Computed values

When a Zn atom (with a share of the trapped electrons; neighbours O at 1.92 and 1.95 Å; nearest metal Ga at 2.40 Å; 4.44 Å from the defect) at an O vacancy holding one H (charge -1; as H on metal; the missing O was bonded to 2 Ga and 2 Zn; nearest metals Zn at 2.0 Å, Ga at 2.0 Å, Zn at 2.0 Å, Ga at 2.4 Å and Zn at 3.3 Å) in a-InGaZnO4 is calculated with LAK ΔSCF on r²SCAN geometries (remark: not checked against measurements; a learned potential made the glass; metals trap two of the electrons, and in HSE06 such forms are almost never as stable as charge +1; without the cell's charged background, about 0.2 eV higher per unit of positive charge), the ΔE_B(Zn 2p) with respect to the pristine-film Zn average is 0.22 eV.